crystal & method & remark & shortest Al–Zr bond length between adsorbate and surface [angstrom] & shortest bond from adsorbate Al to surface Al [angstrom] & shortest Cl–Al bond length between adsorbate and surface [angstrom] & shortest I–Al bond length between adsorbate and surface [angstrom] & adsorbate Al–C bond length [angstrom] & adsorbate C–H bond length [angstrom] \\
\hline
Al(CH$_{3}$)ClI* on Al-terminated D0₂₃ (tI16) ZrAl$_{3}$(110) & rev-vdW-DF2 & some starts fell apart, so it may be short-lived & 2.92 & 2.96 & 2.33 & 2.74 & 1.98 & 1.10 \\